Computed values

compound, symmetry, functional, shear modulus G [GPa], Young's modulus [GPa]
Ni2CaGe2, "I4/mmm, no. 139", r2SCAN meta-GGA, 45, 117
PtTe2, P-3m1, r2SCAN+rVV10, 35, 87
Sn2Mg5Sr, "Immm, no. 71", r2SCAN meta-GGA, 30, 71
pyrochlore V2Y2O7, -, r2SCAN+U, 97, 253
Pt3Fe13, "Amm2, no. 38", r2SCAN meta-GGA, 64, 173
WO5P, "C2/c, no. 15", r2SCAN+U, 60, 144
BaMg2O3, C2/m, r2SCAN meta-GGA, 22, 58
YCu, Pm-3m, r2SCAN meta-GGA, 37.3, 95.9
Pd3Cs2, "R-3m, no. 166", r2SCAN meta-GGA, 11, 27
MoWO4, "Cmmm, no. 65", r2SCAN+U, 100, 261
OsAsTe, "P21/c, no. 14", r2SCAN meta-GGA, 99, 242
CoBa3O5, "I4/mcm, no. 140", r2SCAN+U, 38, 99
ilmenite-type SnZnO3, "R-3, no. 148", r2SCAN meta-GGA, 47.9, 131
P2Br4, "P-1, no. 2", r2SCAN+D4, 5, 12
CdLiPS4, "I-4, no. 82", r2SCAN meta-GGA, 11, 30
Cd3Mg2TeS4, "Cmc21, no. 36", r2SCAN meta-GGA, 18, 48
Mn4FeCo3, Immm, r2SCAN meta-GGA, 94, 232
BaAuO2, C2/m, r2SCAN meta-GGA, 26, 71
double perovskite ScBa2SbO6, -, r2SCAN+rVV10, 104, 256
Cu2ZnSiSe3S, Cm, r2SCAN meta-GGA, 33, 86
ZnCdTe2, "I-42d, no. 122", r2SCAN meta-GGA, 19, 50
PbTe2, I4/mcm, r2SCAN+rVV10, 18, 47
Mg2Rb2S3, "C2/m, no. 12", r2SCAN meta-GGA, 15, 38
tau-Co21Mo2B6, -, r2SCAN meta-GGA, 115, 299